Calculated properties

When the band of the bend of SiH bonded to three Si (2 modes per cell) at the reacting site after the step PH3(g) → PH2* + H* (at the two atoms of one dimer (bare Si and bare Si)) on clean Si0.75Ge0.25(001)-2×1 (cell covering 2.4 square nanometres) is calculated with GGA-PBEsol (remark: not checked against measurements; the product may have lower forms; rough, from few k-points), the in-plane IR intensity per cell (x + y) is 830 km/mol.

We ran HSE06 on r2SCAN geometries on an O atom (bonded to 1 Ga and 3 Zn at 1.86 to 2.22 Å) in amorphous ternary oxide containing gallium and zinc in a mole ratio of 1 to 1 (sample 3, generated by quenching, no defect introduced) (remark: such values missed their lab check; a learned potential made the glass) and found that its oxygen-17 quadrupolar coupling C_Q is 3.63 MHz.

When an added Ge atom (bonded to 3 N at 1.99 to 2.08 Å; 0.4 Å into the GaN from the interface at the Ga face (0001) of GaN) at a Ga dangling bond (backed by three N) with Ge in place of the Ga (charge 0; 0.4 Å into the GaN from the interface at the Ga face (0001) of GaN) in a stack of SiO2 on the polar faces of GaN is calculated with r2SCAN ΔSCF on HSE06 geometries (remark: atoms' shifts narrowly missed their lab check; one small model of the interface), the Ge 2p binding-energy shift from gaseous GeH4, with the solid referenced to the VBM of GaN and the gas to the vacuum level is -8.83 eV.

When interstitial Cl in non-crystalline In-Ga oxide of metal ratio In:Ga = 1:2 (average over sites) is calculated with r2SCAN + transition-state theory (remark: a learned potential made the glass; not checked against measurements; a lower hop is often missed; one hop doesn't show how mobile it is), the log10 of the lowest-barrier Cl jump rate, s⁻¹, charge state -1, T = 100 °C is -6.3, the log10 of the lowest-barrier Cl jump rate, s⁻¹, charge state -1, T = 250 °C is -0.8 and the log10 of the lowest-barrier Cl jump rate, s⁻¹, charge state -1, T = 400 °C is 2.3.

We ran r²SCAN on monoclinic Hf0.5Zr0.5O2, space group P21/c, with Ti substituted on 12.5% of the cation sublattice (-2% biaxial strain relative to the polar phase's (111) plane, lowest-energy orientation for this phase, one Hf14Zr14Ti4O64 SQS cell) (remark: not checked against measurements; the monoclinic phase is strongly distorted) and found that its mean strain-clamped static permittivity, electronic plus ionic is 25.6, its ε_zz(0) at fixed strain, z along the film normal, long axis ≈55° and twofold axis ≈55° from z, z within its acute angle is 24.7, its direction-averaged optical permittivity is 4.90, its lowest principal static dielectric constant at constant strain is 16.9, its ε_2^S (static, ε_1^S ≤ ε_2^S ≤ ε_3^S, principal values) is 26.2 and its maximum principal value of the clamped static dielectric tensor (constant strain) is 33.8.

We ran binary-encounter-Bethe (BEB) theory on G0W0 levels//ωB97X-D3(BJ) on gaseous VBr (name: vanadium monobromide) (remark: not checked against measurements) and found that its k_ion (Maxwellian electrons, k_BT = 2 eV) is 7.7e-16 m³/s, its k_ion (Maxwellian electrons, k_BT = 3 eV) is 4.6e-15 m³/s, its k_ion (Maxwellian electrons, k_BT = 5 eV) is 2.2e-14 m³/s and its k_ion (Maxwellian electrons, k_BT = 10 eV) is 8.8e-14 m³/s.

We ran HSE06-D3(BJ)//r2SCAN+rVV10 on the reaction NH2* + H2O → OH* + NH3 (surface group's replacement) on amorphous Si2N2O with 1.7 NH2, 3.4 OH and 3.4 NH per nm² (calculated in a cell of 1.18 square nanometers) (remark: not checked against measurements; its edge-sharing tetrahedra may be unusually reactive; one patch of a glass that a learned potential made) and found that its forward barrier from the adsorbed state is 1.32 eV, its energy of the activated complex with the isolated reactants taken as zero is 0.45 eV and its reverse barrier from the adsorbed products is 0.85 eV.

When a Ca_Ga center in wurtzite gallium mononitride in No. 186 (charge 0, spin 1/2, about Cs symmetry, nucleus: Ca with 4 N at 2.20 to 2.26 Å, part of the defect, 2.26 Å from the atom with the most spin) is calculated with r2SCAN on HSE06 geometries (remark: the isotropic part lacks core polarization), the isotropic ⁴³Ca hyperfine coupling a is -1.02 MHz and the anisotropic ⁴³Ca hyperfine constant b (A∥ = a + 2b) is -6.21 MHz.

We ran r2SCAN+rVV10 on layered hexagonal (held flat) ZnO with Ca on 8.33% of the cation sites (clamped to the wurtzite phase's (0001) plane at +1% biaxial strain, one quasi-random Zn44Ca4O48 cell) (remark: not checked against measurements) and found that its lattice parameter a is 3.304 Å and its c is 4.771 Å.

When the reaction Ni(iPr-amd)2* → Ni(CH3CH(CH3)NC(CH3)NC(CH3)CH3)(iPr-amd)* + H* on Al/Ni-terminated NiAl(110) precovered with 21.9 Ni per nm² (1.64 nm² cell, iPr-amd: N,N'-diisopropylacetamidinate) is calculated with optB88-vdW//rev-vdW-DF2 (remark: the same calculation in rev-vdW-DF2 missed its lab check on clean surfaces' barriers; the program warned about an electronic state; the clean surface was searched harder than the layer; it binds differently on the clean surface), the TS energy shift, covered minus clean surface, gas-referenced is -2.45 eV.

When an In atom (bonded to 6 O; 2.87 Å from the defect) at interstitial H (charge -1; as a hydroxyl; nearest metals Ga at 2.5 Å, Zn at 2.5 Å, Zn at 2.6 Å, Ga at 2.7 Å and In at 2.9 Å) in amorphous phase of In-Ga-Zn-O with 1:3:2 cation stoichiometry is calculated with HSE06 on r2SCAN geometries (remark: such values missed their lab check, which had only other elements; a learned potential made the glass; metals trap two of the electrons, and in HSE06 such forms are almost never as stable as charge +1; includes a lasting rearrangement of the glass), the ¹¹⁵In nuclear quadrupole coupling constant (C_Q) is 244 MHz.

When aqueous H2O2 oxidation of the Si-H bond of SiH(NH2)2-H, a model cluster for H-rich nitride or polysilazane (microsolvated by 3 additional H2O, c(etchant) = 1 mol/L, oxidation in multiple steps) is calculated with LC-ωPBE-D3(BJ)/SMD//B3LYP-D4 (remark: this method missed its lab check; the change with temperature is unreliable), the log10 of the Eyring rate constant per bond (s⁻¹) at 80 °C and 1 M etchant is 1.2.